Simulation summary

(111)-oriented silicon in which every top surface atom carries one H atom, etch step H(g) → H (on the site's neighbour Si), with none of the surface's bonds parted (the first reaction of H• near the Ge-Si back bond of (*Si)GeH2(OH)), 1.15 nm² supercell by r2SCAN+rVV10 → outward dipole moment of the cell with the products adsorbed, relative to the unreacted surface 0.06 e Å